| Crystal | Space group | Case | Theory | Remark | Result |
|---|---|---|---|---|---|
| monoclinic Y6Te3Se2 | C2/m, monoclinic | neutral v_Y (next to 3 Se and 3 Te), simulation box of 33 atoms | r2SCAN | - | density of electronic states g(E) within roughly 0.4 eV on either side of the Fermi level 0.596 states/eV per atom |
| rhombohedral Hf2WGa3 | R-3m, rhombohedral | - | r2SCAN | - | density ρ 12.20 g/cm^3; mean NN distance 2.757 angstrom; lattice parameter a 5.227 angstrom; cell length c 12.95 angstrom; average distance from Ga to its 6 nearest neighbors 2.620 angstrom |
| hexagonal Ni3In | P6_3/mmc, hexagonal | vanadium replacing nickel, 1 of 18 replaced | r2SCAN | doubtful: it includes the strain energy of another functional's geometry | substitution energy 0.00 eV |
| BaCuP2O7 | P-1 | neutral O vacancy (site 4 of 7), 44-atom cell | HSE06 | - | theoretical width of the largest electronic gap close to E_F 3.648 eV; theoretical energy gap between occupied and unoccupied states 3.648 eV; total spin magnetic moment of the cell 4 μB; highest spin moment of any atom 0.804 μB |